Formula & Space group & Case & Functional & Electron affinity [eV] \\
\hline
CsRbPdS2 & Imm2 & (100) surface, 11.0 Å film & r²SCAN+SOC & 1.91 \\